Computed values

- In7P6As (P1), V_In⁰ center (site 1 of 7), cell size N_atoms = 28: PBEsol (remark: doubtful) total magnetization of the cell 0.284 μ_B, maximum site-projected spin moment 0.049 μ_B
- Ca3PdCu, (010) film, about 8 Å thick (on the ordered crystal's own axes), with Sr for the outermost Ca: PBEsol electron work function 2.8 eV